Simulation summary

DFT-HSE06 gives In$_6$Te$_3$Se$_2$S (Cm) a calculated band gap of 0.7 eV.
r2SCAN+rVV10 gives a free-standing 2D crystal of Sb₂SSeTe (P2₁/m, No. 11) (layer count 1) an electron affinity of 4.4 eV.
DFT (LDA) gives Pd2SbHg (Fm-3m) an electronic density of states near the Fermi level (within about 0.4 eV) of 0.344 states/eV per atom.
DFT-r2SCAN predicts that an YSc$_4$N$_5$(001) slab (I4/m) (6.8 Å film) has a mean NN distance of 2.221 Å, a distance between the top and bottom atomic planes of the slab of 4.769 Å and a smallest interatomic separation of 2.192 Å.
DFT-PBEsol gives the point defect v$_{Cd}^{×}$ (next to 2 Cd and 6 Pt) in Sr$_2$Pt$_5$Cd$_5$ (Amm2) (36-atom cell) an average outward movement of the atoms coordinating the defect site of -0.090 Å and a maximum host-atom displacement of 0.285 Å.
DFT-PBE predicts that the point defect As$_{Si}$ in A15 V$_3$Si (Pm$\bar{3}$n) (12.5% As) has a unit cell dimension a of 4.706 Å, an average of the 12 shortest interatomic distances from the doping site of 2.657 Å and a relative change in volume per atom of 0.260 %.
DFT (LDA) gives a PtNiGa$_2$(110) slab (P4/mmm) (4.2 Å film) (remark: doubtful: it includes the strain energy of another functional's geometry) a γ$_{surf}$ of 1.4 J m-2.
revTPSS gives a ferroelectric NaNO$_2$(110) slab (6.1 Å film) an E$_{vac}$ − E$_{VBM}$ of 5.8 eV.
DFT-PBE predicts that the point defect v$_{O}^{×}$ in MgO (R$\bar{3}$m) (under -2.4% of biaxial strain in the (111) plane, 32-atom cell) has a calculated largest gap near E$_F$ of 3.272 eV and a calculated HOMO-LUMO gap of 3.272 eV. When undoped MgO (phase not stated) is measured, the band gap is 7.8 eV (bulk value, approximate).
RPBE gives Ag$_2$AlF$_5$ (P4/mmm) (remark: doubtful: the cell is unstable against strain in DFT) an elastic tensor component C$_{44}$ of 0.81 GPa and an isotropic Poisson ratio (VRH) of 0.401.
DFT-PBE gives a HfO$_2$(100) slab (C2/m) (12.6 Å film) a γ$_{surf}$ of 1.6 J m-2.
PBE+D3(BJ) gives MoSTe (P$\bar{3}$m1) a unit cell dimension a of 3.315 Å and a unit cell dimension c of 12.91 Å.